Simulation summary

formula & symmetry & case & method & result \\
\hline
B1 yttrium bismuthide(001) surface & - & t$_{film}$ = 12.7 Å & revPBE & work function 3.9 eV \\
monoclinic ordered Hf$_{0.5}$Zr$_{0.5}$O$_{2}$ & P2$_{1}$/m, #11 & - & LAK & computed smallest direct gap 5.070 eV \\
cubic ordered Si$_{0.5}$Sn$_{0.375}$Ge$_{0.125}$ & P-43m, #215 & Sb dopant on a Sn site (SbSn), 8.33% Sb substitution & r2SCAN & lattice constant a 5.906 Å; mean distance from the doped site to its 4 nearest neighbours 2.622 Å; change in volume per atom 0.403 % \\
orthorhombic ordered Hf$_{0.5}$Ti$_{0.5}$VO$_{4}$ & C222, #21 & - & rSCAN & density of states within about 0.4 eV of the Fermi level 0.409 states/eV per atom; spin polarisation near the Fermi level 99.44 %; largest spin moment on one atom 1.048 μB \\